crystal, space group, system, functional, remark, result
clean rutile TiO2(110) surface, -, "reaction Ti(hfac)3* + Hhfac(g) → Ti(hfac)4* + H* (on O) at a top Ti atom (originally bonded to 5 O), 1.15 nm² cell", ωB97M-V//r2SCAN+rVV10, not checked against measurements; a state may be metastable; crowded by its periodic images; sensitive to the slab's thickness, reaction energy of the ligand's uptake -0.57 eV
"H-containing amorphous SiOCN (11 at.% H, simulated as Si40O40N18C10H14)", -, "one Kr atom, at one cell's lowest site, centred 2.85 Å from the nearest atom of the undisturbed glass, closest contact Kr to H 2.85 Å, at rest", r2SCAN+rVV10, the glass is a bond-switching model, atoms-in-molecules (AIM) charge on krypton 0.01 e; max. atomic displ. (host atoms) 0.05 Å; glass strain energy 0.01 eV
"P-doped Si3Ge (P-4m2, 2.08% of Ge sites substituted, 2.5×10²⁰ cm⁻³)", -, "ordered alloy, periodic array of neutral dopants, at the undoped r2SCAN lattice, no spin-orbit coupling", LAK on r2SCAN geometries, not checked against measurements, energy of the conduction valley at 0.33 of the way from Γ to Z relative to the band edge (undoped host) 0.156 eV; change on doping in the energy of the conduction valley at 0.33 of the way from Γ to Z relative to the band edge 0.001 eV
wurtzite AlN with Zn on 16.7% of the cation sites and Zr on 16.7% of the cation sites, -, "stress-free, one quasi-random Al32Zn8Zr8N48 cell", r2SCAN+rVV10, -, crystal density 4.245 g/cm^3; effective frequency of polar phonons polarised perpendicular to c 582 1/cm; effective polar phonon frequency along the c axis 468 1/cm
molybdenum, Im-3m, "random substitution of molybdenum by silicon, 12.0 per 100 lattice sites, atoms at rest, averaged over directions", r2SCAN + Kubo-Greenwood on PBEsol geometries, not checked against measurements, residual electrical resistivity 92.4 μΩ cm; specific residual resistivity of the defects ρ_0/c 7.7 μΩ cm per % of sites
wurtzite AlN doped with 20.8% B on the cation sites, -, "stress-free, one quasi-random Al38B10N48 cell, uniform polarization reversal through the layered hexagonal structure", HSE06 on r2SCAN+rVV10 geometries, -, calculated E_g (at the transition state) 4.5 eV
a-Al2O3 with a surface OH coverage of 7.2 per nm², -, "reaction O-H* + hexyne → O-(hexyne·H)* (hexyne = 3-hexyne), 1.11 nm² cell", rev-vdW-DF2//r2SCAN+rVV10, r2SCAN+rVV10 missed its lab check on barriers; a lower path may exist; includes a surface proton's move; one patch of a glass that a learned potential made; the slab has a lower form, transition-state energy relative to the adsorbed state 1.60 eV
rutile TiO2 with 1 Mg for Ti and 1 O vacancy in 8 formula units, -, "lowest arrangement found, (101) film clamped to the lattice of RuO2, space group P1, the ideal rutile cell's axes, single domain at 0 K and fixed strain", LDA, the same calculation in r2SCAN+rVV10 missed its lab check; for one orientation of the dopants; r2SCAN+rVV10 missed a lab check of how strain shifts anatase's soft mode; undoped rutile TiO2 comes out much too soft, out-of-plane ΔP at 1 MV/cm (softer polarity) 6.16 μC/cm²; electrostatic energy density stored at 1 MV/cm in the dielectrically softer direction along the film normal 3.07 J/cm³
amorphous HfO2 with 6.7 OH per nm², -, "butyltrihydroxysilane adsorbed, 1.19 nm² cell", rev-vdW-DF2//r2SCAN+rVV10, not checked against measurements; one patch of a glass that a learned potential made, ΔE_ads for the molecularly adsorbed state (negative = stable) -1.64 eV
SiCl3F* → SiCl2F* + Cl* on Ru/Si-terminated RuSi(110) with the CsCl structure, -, -, harmonic transition-state theory on RPBE//rev-vdW-DF2, "DFT didn't follow the whole path; the reactant is unbound in this method, so this means little", decadic logarithm of the forward rate coefficient in s⁻¹ at 200 °C 0.6; decadic logarithm of the forward rate coefficient in s⁻¹ at 300 °C 2.6; decadic logarithm of the forward rate coefficient in s⁻¹ at 400 °C 3.9
surface decomposition of SiF3CH3* to SiF2CH3* + F* on the Si termination of TaSi2(10-12), -, -, optB88-vdW//rev-vdW-DF2, the same calculation in rev-vdW-DF2 missed its lab check, "forward barrier E_a,fwd, referenced to the adsorbed reactant 0.87 eV; transition-state energy referenced to the vapor-phase reactant 0.46 eV"
rutile-structured TiO2 with 2 aluminum substituted for titanium and 1 missing oxygen atom per 8 formula units, -, "lowest arrangement found, (101) film clamped to the lattice of IrO2, space group P1, the ideal rutile cell's axes, single domain at 0 K and fixed strain", GGA-PBEsol, the same calculation in r2SCAN+rVV10 missed its lab check; undoped rutile TiO2 comes out much too soft, mean static relative permittivity 46.5; static ε_r perpendicular to the film surface 68.5; static dielectric tensor component ε_aa 30.8; static κ along the b axis 29.0; static dielectric constant along c 79.5
aqueous [TiF5(H2O)]⁻, -, "octahedral, singlet", ωB97M-V/SMD//B3LYP-D4 with no outer waters, -, Ti partial atomic charge (IAO) 1.66 e; IAO atomic charge averaged over the F ligands -0.56 e; net IAO charge on the coordinated water molecule 0.15 e; IAO partial charge of the most positively charged hydrogen atom 0.434 e
Rh(111)/double-layer graphene coincidence interface containing Si, -, "one solute atom per 0.81 nm², matched at 13:16 surface cells, rotated by 13.9°, graphene strained by -1.6% and -1.6%", RPBE+D4, "the same calculation in r2SCAN missed its lab check; an idealized interface, with no sites tried inside the graphene", "change in ideal cleavage energy per impurity atom with the impurity staying on graphene (Rice–Wang, negative if weakening) 6.24 eV"
Lu-doped antipolar orthorhombic Pbca ZrO2 with 18.8% Lu on the cation sites and 4.69% charge-compensating O vacancies on the O sites, -, "stress-free, one quasi-random Zr26Lu6O61 cell", LDA, not checked against measurements; a more distorted form of the stress-free antipolar phase is lower, shortest cell edge in the pseudocubic setting 5.059 Å; middle pseudocubic lattice parameter 5.071 Å; longest pseudocubic lattice parameter 5.183 Å
a-SiO2 with a surface OH coverage of 4.1 per nm², -, "tricarbonyl(cycloheptatriene)molybdenum adsorbed on a full inhibitor layer of (dimethylamino)trimethylsilane (bound by SiMe3(NMe2) + H* → SiC3H9* + C2H7N; 2.8 per nm²), 1.45 nm² cell", ωB97M-V//r2SCAN+rVV10, not checked against measurements; one patch of a glass that a learned potential made; the slab has a lower form, ΔE_ads for the molecularly adsorbed state (negative = stable) -0.69 eV
a-InGaZnO4 (cooling rate 3 K/ps), -, "Zn atom (neighbours O at 1.92, 1.99, 2.01 and 2.25 Å; nearest metal Zn at 3.04 Å; 3.04 Å from the defect) at an O vacancy (charge +2; the missing O was bonded to 1 In, 1 Ga and 2 Zn; nearest metals Zn at 1.8 Å, Zn at 1.8 Å, Ga at 2.7 Å, In at 3.0 Å and Zn at 3.0 Å)", LAK ΔSCF on r2SCAN geometries, "not checked against measurements; a learned potential made the glass; includes a lasting rearrangement of the glass; without the cell's charged background, about 0.2 eV higher per unit of positive charge", core-electron binding energy shift ΔCEBE of Zn 2p from the Zn mean in the defect-free film 0.72 eV
gaseous GeFCl, -, name: chlorofluorogermylene, binary-encounter-Bethe (BEB) theory on Hartree-Fock orbitals with an ωB97M-V threshold, not checked against measurements, total ionisation cross section σ_ion for 12 eV electrons 0.125 Å²; total ionisation cross section σ_ion for 15 eV electrons 0.874 Å²; total ionisation cross section σ_ion for 20 eV electrons 2.41 Å²; total ionisation cross section σ_ion for 30 eV electrons 4.67 Å²; total ionisation cross section σ_ion for 50 eV electrons 6.53 Å²; total ionisation cross section σ_ion for 70 eV electrons 6.95 Å²
dissociation of an isolated IrOCl molecule into IrO and Cl⁻ upon capture of a free electron, -, -, ωB97M-V//ωB97X-D3(BJ), "not checked against measurements; unsure, as CCSD(T) disagrees; a ground state's spin is unsure", "E_th (thermochemical, 0 K) 0.41 eV"
a-InGaZnO (In:Ga:Zn = 5:1:6), -, "6 Ga atoms, defect-free, quenched sample 2", r²SCAN, such values missed their lab check; a learned potential made the glass, site-averaged absolute value of C_Q for ⁷¹Ga (all Ga sites) 18.4 MHz; ⟨abs(C_Q)⟩ of ⁷¹Ga over the 5 sites with 4 Ga–O bonds each 17.5 MHz
breakdown of Al(CH3)Cl already adsorbed on Al/Co-terminated CoAl(110) into AlCl* and CH3*, -, -, harmonic transition-state theory on optB88-vdW//rev-vdW-DF2, the same calculation in rev-vdW-DF2 missed its lab check on barriers, "decadic logarithm of the forward rate coefficient in s⁻¹ at 200 °C 7.7; decadic logarithm of the forward rate coefficient in s⁻¹ at 300 °C 8.4; decadic logarithm of the forward rate coefficient in s⁻¹ at 400 °C 8.8; log10 of the reverse rate coefficient in s⁻¹ per surface site at 300 °C, for unit coverages of the reacting species 7.7"
MoSi2-type Au2Al, I4/mmm, r2SCAN structure, r2SCAN + Boltzmann transport with a constant mean free path, not checked against measurements; the lattice has imaginary phonons at 295 K in one or more functionals, "transverse Lorentz-force magnetoresistance Δρ/ρ (mean over three axes, B × MFP = 100 T nm) 0.54 %; transverse Lorentz-force magnetoresistance Δρ/ρ (mean over three axes, B × MFP = 1000 T nm) 23 %; relative resistivity change from orbital motion in a longitudinal magnetic field, averaged over three axes at Bℓ = 100 T nm 0.33 %; relative resistivity change from orbital motion in a longitudinal magnetic field, averaged over three axes at Bℓ = 1000 T nm 16 %"
gas-phase dissociative electron attachment e⁻ + GeMe2I → GeMe2⁻ + I, -, -, CCSD(T)//ωB97X-D3(BJ), not checked against measurements, "E_th (thermochemical, 0 K) 1.30 eV"
Os4LaB4, P4_2/n, r2SCAN structure, r2SCAN+SOC + Boltzmann transport with a constant relaxation time, the same calculation in r2SCAN missed its lab check on Hall coefficients for a constant mean free path, "normal Hall coefficient at 295 K (low field along a, negative for n-type conduction) 4.35 ×10⁻¹⁰ m³/C; ordinary Hall coefficient R_0 in the low-field limit (T = 295 K, H ∥ c, negative for electrons) 1.48 ×10⁻¹⁰ m³/C; ordinary Hall effect (OHE) coefficient averaged over orientations at 295 K (weak field, negative for electrons) 3.39 ×10⁻¹⁰ m³/C"